Computed values

At the GGA-PBEsol level, the fcc Ir(111)/TiN(001)/fcc Ir(111) junction with 2 atomic layers of rock-salt TiN (stack listed bottom to top, 16:11:16 surface unit cells, maximum strain 2.4%, twist between close-packed rows of successive crystals 4° then 4°, leads twinned) (remark: the same calculation in r2SCAN missed its lab check; an idealized interface) shows an adhesion strength as work of adhesion, TiN to overlying Ir of 2.03 J/m². At the GGA-PBEsol level, the Al-terminated θ-CuAl2(110) / MnP-type NiSi(010) junction (stacking from bottom to top, 4:3 coincidence cell, strain ≤ 2.5%, close-packed rows rotated by 13° from one crystal to the next) (remark: the same calculation in r2SCAN missed its lab check; an idealized interface) shows a work of adhesion (WoA) at the bottom CuAl₂/top NiSi interface of 2.54 J/m². According to vdW-DF-cx, the Si-terminated fluorite CoSi2(111) / one sheet of graphene / Si-terminated fluorite CoSi2(111) junction (listed from the bottom up, matched at 3:7:3 surface cells, each crystal's close-packed rows turned from the last one's by 11° then 11°, the two leads aligned, taking the sheet's zigzag rows) (remark: the same calculation in r2SCAN missed its lab check; an idealized interface) has a work of adhesion (between the graphene and the upper CoSi2) of 0.39 J/m². According to r²SCAN, the rock-salt TiN(001) / C11b MoSi2(110) junction (stacking from bottom to top, 12:6 coincidence cell, strain ≤ 2%, close-packed rows rotated by 3° from one crystal to the next) (remark: this method missed its lab check; an idealized interface) has a work of adhesion (WoA) at the bottom TiN/top MoSi₂ interface of 1.22 J/m². At the RPBE level, the bcc W(110) / 2 atomic planes of bcc Ta(110) / bcc W(110) junction (listed from the bottom up, strained by up to 2.7%, close-packed rows parallel) (remark: the same calculation in r2SCAN missed its lab check; an idealized interface) shows a work of adhesion between the Ta and the upper W of 5.68 J/m². According to RPBE, the W-terminated WC-type WC(0001) / bcc Mo(110) junction (listed from the bottom up, matched at 14:15 surface cells, strained by up to 1.1%, close-packed rows parallel) (remark: the same calculation in r2SCAN missed its lab check; an idealized interface) has a work of adhesion W_ad of the WC (lower)/Mo (upper) interface of 4.80 J/m². According to RPBE, the fcc Cu(111) / D022 Al3Ti(112) junction (stacking from bottom to top, 15:3 coincidence cell, strain ≤ 2.2%, close-packed rows rotated by 11° from one crystal to the next) (remark: the same calculation in r2SCAN missed its lab check; an idealized interface) has a work of adhesion between lower copper and upper Al₃Ti of 2.19 J/m². According to GGA-PBEsol, the fcc Cu(111) / Mo-terminated W5Si3-type Mo5Si3(110) junction (listed bottom to top, 12:2 surface-cell match, strain ≤ 1.9%, close-packed rows parallel) (remark: the same calculation in r2SCAN missed its lab check; an idealized interface) has a work of adhesion between lower copper and upper Mo₅Si₃ of 3.65 J/m². At the RPBE level, the fcc Ir(111) / 6 atomic planes of Ta-terminated anti-CdI2-type Ta2N(0001) / fcc Ir(111) junction (written from the bottom layer up, lattice-matched with 9:7:9 surface cells, strains up to 0.2%, close-packed rows misoriented by 19° at the lower interface and 19° at the upper, upper lead in the same crystal orientation as the lower) (remark: the same calculation in r2SCAN missed its lab check; an idealized interface) shows an adhesion strength as work of adhesion, Ta₂N to overlying Ir of 5.11 J/m². According to RPBE, the coincidence interface of Ir(111) with Al-terminated α-Al2O3(0001) (lattices matched 3:1 by surface cells, in-plane rotation 30°, Al₂O₃ lattice strained to fit by -1.1% and -1.1%) (remark: the same calculation in r2SCAN missed its lab check; an idealized interface) has a work of adhesion of 0.57 J/m². According to GGA-PBEsol, the bcc W(110) / 4 atomic planes of bcc Ta(110) / hcp Ru(0001) junction (layers named in order from the bottom, domain matching 5:5:6 in surface cells, strain within 2.7%, close-packed rows offset in azimuth by 0° then 19° relative to the preceding layer) (remark: the same calculation in r2SCAN missed its lab check; an idealized interface) has a work of adhesion (between the lower W and the Ta) of 6.57 J/m² and a work of adhesion between the Ta and the upper Ru of 5.29 J/m². According to GGA-PBEsol, the bcc W(110) / C40 VSi2(0001) junction (listed from the bottom up, matched at 10:4 surface cells, strained by up to 0.5%, each crystal's close-packed rows turned from the last one's by 4°) (remark: the same calculation in r2SCAN missed its lab check; an idealized interface) has a work of adhesion between lower tungsten and upper VSi₂ of 4.91 J/m². According to GGA-PBEsol, the MnP-type PtSi(010) / Ta-terminated rock-salt TaN(111) (7 atomic planes) / MnP-type PtSi(010) junction (layers named in order from the bottom, domain matching 1:4:1 in surface cells, strain within 2.9%, close-packed rows offset in azimuth by 15° then 15° relative to the preceding layer) (remark: the same calculation in r2SCAN missed its lab check; an idealized interface; a layer is distorted or partly rebuilt) has a W_ad (TaN/upper PtSi) of 4.34 J/m². At the GGA-PBEsol level, the fcc Cu(111) / L12 Al3Zr(111) junction (stacking from bottom to top, 16:3 coincidence cell, strain ≤ 0.5%, close-packed rows rotated by 30° from one crystal to the next) (remark: the same calculation in r2SCAN missed its lab check; an idealized interface) shows a work of adhesion between lower copper and upper Al₃Zr of 2.65 J/m². According to GGA-PBEsol, the hcp-Ti(0001)/hcp-Ru(0001) interface (lowest-energy of 3 small configurations, bottom to top, 13:16 surface-cell matching, strain up to 1.1%, close-packed rows rotated 14° between crystals, ~25% of atoms randomly swapped between the two interface planes) (remark: the same calculation in r2SCAN missed its lab check; the mixing is imposed, and needn't be stable) has an interfacial work of adhesion between the Ti underlayer and the Ru overlayer, with the demixing contribution included of 5.77 J/m². At the r²SCAN level, the CsCl-type NiAl(110) / C11b MoSi2(110) junction (stacking from bottom to top, 8:5 coincidence cell, strain ≤ 1.7%, close-packed rows rotated by 24° from one crystal to the next) (remark: this method missed its lab check; an idealized interface) shows a work of adhesion (WoA) at the bottom NiAl/top MoSi₂ interface of 3.01 J/m². At the RPBE level, the fcc Rh(111) / 7 atomic planes of hcp Ru(0001) / fcc Rh(111) junction (listed from the bottom up, strained by up to 0.4%, close-packed rows parallel, the two leads twinned) (remark: the same calculation in r2SCAN missed its lab check; an idealized interface) shows a work of adhesion between the Ru and the upper Rh of 4.25 J/m². At the GGA-PBEsol level, the fcc Cu(111)/TaN(001)/fcc Cu(111) junction with 4 atomic layers of rock-salt TaN (written from the bottom layer up, lattice-matched with 5:3:5 surface cells, strains up to 2.8%, close-packed rows misoriented by 14° at the lower interface and 14° at the upper, upper lead in the same crystal orientation as the lower) (remark: the same calculation in r2SCAN missed its lab check; an idealized interface) shows an adhesion strength as work of adhesion, TaN to overlying Cu of 2.31 J/m². According to RPBE, the bcc Mo(110) / Al-terminated θ-CuAl2(110) junction (stacking from bottom to top, 11:4 coincidence cell, strain ≤ 2.6%, close-packed rows rotated by 13° from one crystal to the next) (remark: the same calculation in r2SCAN missed its lab check; an idealized interface; a lower structure may exist) has a work of adhesion between lower molybdenum and upper CuAl₂ of 2.84 J/m². According to GGA-PBEsol, the N-terminated rock-salt TaN(111) / fcc Al(111) junction (listed from the bottom up, matched at 13:16 surface cells, strained by up to 0.4%, each crystal's close-packed rows turned from the last one's by 14°) (remark: the same calculation in r2SCAN missed its lab check; an idealized interface) has a work of adhesion W_ad of the TaN (lower)/Al (upper) interface of 1.70 J/m². At the r²SCAN level, the bcc Mo(110)/CsCl-type OsAl(110) interface (listed bottom to top, 4:2 surface-cell match, strain ≤ 2.6%, close-packed rows parallel) (remark: this method missed its lab check; an idealized interface; it has moments that may be an artifact) shows a work of adhesion between lower molybdenum and upper OsAl of 5.86 J/m². At the RPBE level, the bcc Mo(110) / Mo-terminated A15 Mo3Al(001) junction (listed bottom to top, 14:4 surface-cell match, strain ≤ 2.3%, close-packed rows parallel) (remark: the same calculation in r2SCAN missed its lab check; an idealized interface; a lower structure may exist) shows a work of adhesion between lower molybdenum and upper Mo₃Al of 3.98 J/m². According to RPBE, the N-terminated rock-salt TaN(111) / hcp Ru(0001) junction (stacking from bottom to top, 3:4 coincidence cell, strain ≤ 0.2%, close-packed rows rotated by 30° from one crystal to the next) (remark: the same calculation in r2SCAN missed its lab check; an idealized interface) has a work of adhesion W_ad of the TaN (lower)/Ru (upper) interface of 1.09 J/m². At the GGA-PBEsol level, the bcc Mo(110) / I4/mmm Al4Ca(100) junction (listed from the bottom up, matched at 21:3 surface cells, strained by up to 0.8%, each crystal's close-packed rows turned from the last one's by 9°) (remark: the same calculation in r2SCAN missed its lab check; an idealized interface) shows a work of adhesion between lower molybdenum and upper Al₄Ca of 3.29 J/m².